At the PET-OMATPES, in a cluster expansion on structures that the potential relaxed and DFT didn't level, Na4CrSe2Br3 (R-3m, No. 166) (pair: Br Se) (remark: or higher) shows an order–disorder temperature T_OD from a cluster expansion (CE) of ML-potential energies of 4000 K and a complete disordering temperature (MLIP-based cluster expansion) of 4000 K.

According to PET-MAD, in a cluster expansion on structures that the potential relaxed and DFT didn't, Zr5CuSn3 (P6_3/mcm, No. 193) (pair: Cu Sn) (remark: or higher) has an order–disorder temperature T_OD from a cluster expansion (CE) of ML-potential energies of 4000 K and a complete disordering temperature (MLIP-based cluster expansion) of 4000 K.